Simulation summary

r²SCAN with HSE06 band edges run on rhombohedral Ba₃Lu₄O₉ (R32), point defect La_Ba, site 3a: 0 0 0 (remark: The perfect crystal gains by a distortion that a defect or a carrier set off in another calculation, so it is probably unstable at 0 K, and these numbers are for the undistorted form) finished: unpaired-spin count for q = +1 = 0.00, unpaired-spin count for q = 0 = 1